MoO2Cl2 on clean Si0.5Ge0.5(100)-p(2×2) with buckled dimers, molecularly adsorbed at 0.82 per nm²; r2SCAN+rVV10 (remark: one random arrangement of the alloy; at best metastable, as a reacted form is lower in r2SCAN+rVV10); Q_Bader(adsorbate), net -1.04 e; vacuum energy level shift on adsorption 0.20 eV
Ru(10-11) with adsorbed CH2C(CH)OH; rev-vdW-DF2; adsorbate net charge from Bader charge analysis -0.55 e; work function change upon adsorption at one adsorbate per 0.93 nm² -0.58 eV; largest harmonic frequency of the adsorbed species 3613 cm^-1